DFT results

Within DFT-r2SCAN, O_i in a-In-Ga-O (In:Ga = 1:2) (charge state -1, bonded neighbors of O: Ga (2.03 Å), Ga (2.14 Å), In (2.21 Å)) (remark: a learned potential made the glass) is found to have an AIM charge q(O) of that atom of -0.95 e.
The initial uptake of MoCl5 after the inhibitor C6H6 (100 Pa; a full layer wherever it stays) on clean W(110) vs. a-Si3N4, σ(NH2) = 4.3 nm⁻², σ(NH) = 4.3 nm⁻² (precursor pressure at the surface 10 Pa) was studied in transition-state theory on r²SCAN+rVV10 (no better than guessing on published processes) (remark: this method missed its lab check on sticking probabilities; first steps on ideal surfaces, not a film's selectivity; one patch of a glass that a learned potential made; the limits are for a further step that takes 1 s or no time; the slab has a lower form; this approach missed its lab check on selectivity; uptake on Si3N4 may be too high; uptake on W(110) is rough), where its lower bound on log10(r_uptake on W(110) / r_uptake on Si3N4) at 400 °C equals -2.4, its lower bound on log10(r_uptake on W(110) / r_uptake on Si3N4) at 550 °C equals -4.7, its log10(uptake rate on W(110) / uptake rate on Si3N4) at 400 °C, upper limit equals 0.0 and its log10(uptake rate on W(110) / uptake rate on Si3N4) at 550 °C, upper limit equals 0.3.
the gas-phase dissociative electron attachment e⁻ + AlBr2I → AlBr2 + I⁻ was studied in B2GP-PLYP-D3(BJ)//ωB97X-D3(BJ) (remark: not checked against measurements), where its thermochemical threshold at 0 K equals 0.46 eV.
gaseous FeH2⁻ (quartet, anion of: iron dihydride) was studied in ωB97X-D3(BJ), where its centre-to-ligand Fe–H distance equals 1.680 Å and its H-Fe-H bond angle equals 180 °.